Calculations on the point defect Zn(Cd) (site 1 of 2) in magnesium cadmium telluride MgCd3Te4 [Amm2] (1 out of 12) with r²SCAN+D4 yield a ΔE_sub of 0.04 eV.
Calculations on the point defect Cl(Te) (8-fold site) in thallium lead telluride Tl4PbTe3 [I4/mcm] (1 out of 12) with rMS-RPBEl (remark: doubtful) yield a ΔE_sub of -0.37 eV.
With PBEsol, we obtain for Al substituting for Ge in Ca2SnGeSe4 [P2/m] (1 in 4) a ΔE_sub of 0.10 eV.
Calculations on the point defect Ta(Hf) (next to 5 Hf, 4 Rh and 4 Zr) in Hf3ZrRh2 intermetallic [P4mm] (1 out of 12) with LDA (remark: doubtful: it includes the strain energy of another functional's geometry) yield a ΔE_sub of 0.47 eV.
Calculations on the point defect Co(Zr) in dizirconium silicide (Zr2Si) [I4/mcm] (1 out of 16) with MACE-MPA-0 (machine-learned potential) yield a ΔE_sub of 2.12 eV.
Calculations on Cd substituting for Mg in MgNbGa2 [P4/mmm] (1 in 8) with r2SCAN yield a ΔE_sub of 0.58 eV.
Calculations on the point defect Al(Sn) (next to 3 S and 3 Te) in S3 Sn2 Te1 [P3m1] (1 out of 8) with LDA (remark: doubtful: it includes the strain energy of another functional's geometry) yield a ΔE_sub of -1.52 eV.
Calculations on Sb substituting for Si in Ag2CuSiS4 [I-4] (1 in 4) with rVV10 (remark: doubtful: it includes the strain energy of another functional's geometry) yield a ΔE_sub of 1.58 eV.
With MACE-MPA-0 (machine-learned potential), we obtain for the point defect Cl(Se) (site 2 of 2) in Ba5 S1 Se4 [Immm] (1 out of 20) a ΔE_sub of -0.39 eV.
Calculations on the point defect Bi(Nb) in niobium diboride (NbB2) [P-3m1] (1 out of 18) with PBEsol yield a ΔE_sub of 8.32 eV.
With HSE06, we obtain for the point defect P(Se) (next to 3 Pd) in a sheet of palladium tin selenide PdSnSe3 (1 out of 12) (remark: doubtful: it includes the strain energy of another functional's geometry) a ΔE_sub of 0.34 eV.
Calculations on the point defect Cd(In) (site 2 of 3) in Al3 As1 In3 P5 [P1] (1 out of 6) with PET-OMat-S (machine-learned potential) yield a ΔE_sub of 0.80 eV.
Calculations on the point defect Hf(Nb) in Ta2NbMo5 intermetallic [I4/mmm] (1 out of 4) with PBEsol yield a ΔE_sub of 0.30 eV.
Calculations on the point defect Te(As) in As1 In6 N2 P3 [Cm] (1 out of 4) with r2SCAN (remark: doubtful) yield a ΔE_sub of 0.06 eV.
Calculations on the point defect Pb(Pt) (site 1 of 2) in D024 TiPt3 (1 out of 24) with PBEsol yield a ΔE_sub of 2.81 eV.
With mBEEF, we obtain for S substituting for Se (site 2 of 4) in Hg5Zn2Se7 [P1] (1 in 14) (remark: doubtful: it includes the strain energy of another functional's geometry) a ΔE_sub of 0.02 eV.
With PET-MAD-S 1.6 (machine-learned potential), we obtain for the point defect In(Ge) in hafnium germanide Hf2Ge [I4/mcm] (1 out of 8) a ΔE_sub of 1.79 eV.
With mBEEF, we obtain for the point defect Pb(Ag) in Ca2AgAl7 intermetallic [P4mm] (1 out of 4) (remark: doubtful: it includes the strain energy of another functional's geometry) a ΔE_sub of 1.00 eV.
Calculations on Al substituting for Si (site 1 of 2) in Ge3Si2C [P3m1] (1 in 18) with PET-OMat-S (machine-learned potential) yield a ΔE_sub of 0.61 eV.
With r2SCAN, we obtain for the point defect Se(Bi) in SrAuBi intermetallic [P6_3/mmc] (1 out of 8) (remark: doubtful) a ΔE_sub of -0.34 eV.
Calculations on the point defect Co(Al) in Cu2Sb-type manganese aluminum germanide [P4/nmm] (1 out of 8) with MACE-MPA-0 (machine-learned potential) yield a ΔE_sub of 0.95 eV.
Calculations on the point defect Pb(Sc) in lutetium scandium aluminum oxide Lu2ScAlO6 [R3] (1 out of 4) with BEEF-vdW (remark: doubtful: it includes the strain energy of another functional's geometry) yield a ΔE_sub of 7.60 eV.
With MACE-MPA-0 (machine-learned potential), we obtain for the point defect Mg(Li) in potassium lithium copper bromide KLiCu2Br4 [I222] (1 out of 4) a ΔE_sub of 0.42 eV.
Calculations on the point defect Na(Pb) in lead diselenide (PbSe2) [I4/mcm] (1 out of 8) with rev-vdW-DF2 yield a ΔE_sub of -0.72 eV.
Calculations on the point defect Pb(Tl) in Ge1 I3 Tl1 [Pnma] (1 out of 8) with r2SCAN yield a ΔE_sub of 1.62 eV.
With r2SCAN, we obtain for S substituting for F in LuF3 [Pm-3m] (1 in 24) a ΔE_sub of 5.67 eV.
Calculations on the point defect Zn(Li) (4-fold site) in potassium lithium iodide K2Li3I5 [C2/m] (1 out of 9) with r²SCAN+rVV10 yield a ΔE_sub of 3.30 eV.
With MS1, we obtain for the point defect N(C) in zirconium ruthenium aluminum carbide Zr4RuAlC2 [P-6m2] (1 out of 8) (remark: doubtful: it includes the strain energy of another functional's geometry) a ΔE_sub of -1.94 eV.
With SevenNet-0 (machine-learned potential), we obtain for the point defect Ti(Zr) (8-fold site) in Zr5Ga3 intermetallic [P6_3/mcm] (1 out of 20) a ΔE_sub of -0.07 eV.
With HSE06+D3(BJ), we obtain for the point defect B(Te) (6-fold site) in beta-arsenic telluride [R-3m] (1 out of 21) (remark: doubtful: it includes the strain energy of another functional's geometry) a ΔE_sub of 2.72 eV.
With PBEsol, we obtain for the point defect B(Al) (site 1 of 2) in indium aluminum arsenide InAl2As3 [Cc] (1 out of 12) a ΔE_sub of 1.90 eV.
Calculations on the point defect Sb(Hf) in hafnium vanadium sulfide HfVS4 [P-3m1] (1 out of 6) with r²SCAN+D3(BJ) yield a ΔE_sub of 5.44 eV.